Calculated properties

* a-InGaZnO₄ (low density, 5.24 g/cc), O atom (bonded to 1 In and 2 Ga; 2.72 Å from the defect) at an O vacancy holding one H (charge +1; as H on metal; the missing O was bonded to 2 Ga and 1 Zn; nearest metals Ga at 1.7 Å, Zn at 1.8 Å, Ga at 2.8 Å, Zn at 3.4 Å and Ga at 3.7 Å): HSE06 on r2SCAN geometries (remark: such values missed their lab check; a learned potential made the glass; the structure isn't a minimum in HSE06; includes a lasting rearrangement of the glass) quadrupole coupling C_Q of ¹⁷O 6.37 MHz